crystal, space group, case, method, surface energy [J/m²]
scandium digermanide (131) surface, "Cmcm, orthorhombic", -, r2SCAN, 1.14
OsGa3, P42/mnm, (100) surface, r2SCAN, 1.66
AlRhCa (201) surface, "Pnma, orthorhombic", -, r2SCAN, 1.11
CuAu-I-type platinum manganese (110) surface, -, -, r2SCAN, 2.09